Computed values

According to HSE06, W substituting for vanadium in hexagonal vanadium diboride (1-in-8 replacement) has a substitution energy E_sub of 2.15 eV.

According to r2SCAN+rVV10, Ni substituting for Pd (site 3 of 3) in Au2 Cu1 Pd5 in #55 (1-in-20 replacement) has a substitution energy E_sub of 0.28 eV.

At the r2SCAN level, O substituting for N (site 1 of 4) in Al2 Ga1 N3 in #12 (1-in-18 replacement) shows a substitution energy E_sub of -0.30 eV.

At the PBEsol level, In substituting for Au (next to 8 Au and 4 Cu) in Au4 Cu1 in #139 (1-in-20 replacement) shows a substitution energy E_sub of -0.28 eV.

According to r2SCAN+rVV10, Zr substituting for Ti (site 3 of 4) in WTi2C2Si in P3m1 (1 in 16) (remark: doubtful: the cells may differ in a second way, such as a distortion that only some of them made, so their differences needn't come from the stated change) has a substitution energy E_sub of 0.26 eV.

According to MACE-MPA-0 (machine-learned potential), Rh substituting for Pd (4-fold site) in dipalladium silicide (Pd₂Si) in #157 (1-in-18 replacement) has a substitution energy E_sub of -0.12 eV.

According to HSE06, W substituting for Zr in ScZr3O in R-3m (1 in 21) (remark: doubtful: it includes the strain energy of another functional's geometry) has a substitution energy E_sub of 2.19 eV.

According to PET-OMat-S (machine-learned potential), Cl substituting for Te in Bi1 In4 Te2 in #141 (1-in-8 replacement) has a substitution energy E_sub of -1.12 eV.

At the r2SCAN level, As substituting for Ag in silver aluminum disulfide (AgAlS₂) in #156 (1-in-9 replacement) shows a substitution energy E_sub of 1.69 eV.

According to r2SCAN+SOC, Ti substituting for Nb in A15 Nb₃In (1-in-24 replacement) has a substitution energy E_sub of -0.29 eV.

At the TM level, Sn substituting for Bi (site 2 of 2) in Bi1 O3 Sr1 in #15 (1-in-8 replacement) (remark: doubtful: it includes the strain energy of another functional's geometry) shows a substitution energy E_sub of -1.55 eV.

At the MS-PBEl level, Cu substituting for Ag in Ag1 Ni1 Ru2 in #65 (1-in-9 replacement) (remark: doubtful: it includes the strain energy of another functional's geometry) shows a substitution energy E_sub of -1.00 eV.